First-principles data

Calculations on the Σ83 (735)[11-2] symmetric tilt grain boundary in diamond-cubic C with DFT (r2SCAN) yield a minimum C-C distance of 1.44 Å.